{"formula": "GaO₃Rb₃", "sg": "C2/m", "xc": "r2SCANh", "calculated smallest direct gap [eV]": 3.97, "calculated fundamental gap including spin–orbit effects [eV]": 3.97, "crystallographic density D_x [g/cm³]": 4.46, "decomposition energy ΔE_d (compound minus competing phases) [meV/atom]": -29}
{"formula": "TlMoF4", "sg": "C2/c", "xc": "r2SCAN+U", "B_0 [GPa]": 30}
{"formula": "antiperovskite AlCEr₃", "case": "(100) surface plane", "xc": "r²SCAN", "E_surf [J m-2]": 1.31}
{"formula": "NbS₈TaW₂", "sg": "Pmm2", "xc": "HSE06", "volume per atom [Å³/atom]": 20.6}